DFT results

* α-cristobalite SiO2(101) with 4.9 single Si-OH groups per nm², reaction O-V(NEtMe)3* → O-V(NEtMe)(NMeCHMe)* + HNEtMe (hydrogen transfer between ligands; following O-H* + V(NEtMe)4 → O-V(NEtMe)3* + HNEtMe; the grafted V is bonded to one O of the surface), 1.63 nm² cell: RPBE//r²SCAN+rVV10 (remark: not checked against measurements) ΔE to the non-interacting products (reaction energy) 0.98 eV, reaction energy to infinitely separated products (best site among those sampled) 0.93 eV, E_rxn, adsorbed final state, no desorption 1.12 eV, E_des (product) -0.15 eV
* loss of a C atom from CNH* to the Al/Co-terminated CoAl(110) surface, leaving NH* + C*: RPBE//rev-vdW-DF2 (remark: not checked against measurements) energy of reaction with all species adsorbed separately -0.03 eV